Ge₅S₂Se₂Te in R-3m by PW91 (remark: doubtful: the gap is so narrow that the bands may be crossed or inverted) -> calculated minimum direct energy gap 0.018 eV
BaSrHfTiO6 in Pmmm, -2% uniaxial strain along [001] by r²SCAN -> calculated minimum direct energy gap 2.859 eV
GeSi3O8 in C2/m by GW (G0W0@PBEsol) -> calculated minimum direct energy gap 6.773 eV
aluminium niobate in P-4m2 by revPBE -> calculated minimum direct energy gap 2.029 eV